DFT results

| crystal | case | method | remark | result |
|---|---|---|---|---|
| TiO2 (anatase) (001) surface, clean before treatment, with O loss of 3.1 atoms/nm² compensated by 2 Br per lost O | in-plane supercell area: 1.28 nm2 | r2SCAN+rVV10 | a rebuilt layer, which a real surface needn't reach; from a provisional projection; the starting surface has a lower form | average Ti-O back-bond ICOHP before surface modification (bonds that stay intact, surface Ti that receives 1 added Br) -4.58 eV; ICOHP_avg,after of retained Ti–O back bonds for surface Ti coordinated by 1 added Br -4.69 eV |
| initially bare rutile SnO2(110), after replacing 3.1 O per nm² by S | in-plane supercell area: 1.29 nm2 | r2SCAN+rVV10 | from a provisional projection; sensitive to the slab's thickness | average Sn-O back-bond ICOHP before surface modification (bonds that stay intact, surface Sn that receives 1 added S) -4.50 eV; ICOHP_avg,after of retained Sn–O back bonds for surface Sn coordinated by 1 added S -4.40 eV |
| SrO-terminated tetragonal SrTiO3(001), initially clean, with 7.4 HF nm⁻² adsorbed | in-plane supercell area: 1.21 nm2 | r2SCAN+rVV10 | a rebuilt layer, which a real surface needn't reach; from a provisional projection | average Ti-O back-bond ICOHP before surface modification (bonds that stay intact, surface Ti that receives 1 added F) -4.44 eV; ICOHP_avg,after of retained Ti–O back bonds for surface Ti coordinated by 1 added F -4.91 eV |
| rearranged bare monoclinic ZrO2(001) after adsorption of 5.6 HBr/nm² | in-plane supercell area: 1.07 nm2 | r2SCAN+rVV10 | a rebuilt layer, which a real surface needn't reach; from a provisional projection | average Zr-O back-bond ICOHP before surface modification (bonds that stay intact, surface Zr that receives 1 added Br) -4.74 eV; ICOHP_avg,after of retained Zr–O back bonds for surface Zr coordinated by 1 added Br -4.33 eV |
| a rearranged form of amorphous SiO2 with OH, after adsorbing 0.7 HCl per nm² | 1.45 nm² cell | r2SCAN+rVV10 | a rebuilt layer, which a real surface needn't reach; from a provisional projection; one patch of a glass that a learned potential made | average Si-O back-bond ICOHP before surface modification (bonds that stay intact, surface Si that receives 1 added Cl) -8.39 eV; ICOHP_avg,after of retained Si–O back bonds for surface Si coordinated by 1 added Cl -8.53 eV |
| initially bare α-Al2O3(1-102), after replacing 4.1 O per nm² by S | in-plane supercell area: 1.22 nm2 | r2SCAN+rVV10 | from a provisional projection | average Al-O back-bond ICOHP before surface modification (bonds that stay intact, surface Al that receives 1 added S) -4.73 eV; ICOHP_avg,after of retained Al–O back bonds for surface Al coordinated by 1 added S -4.50 eV |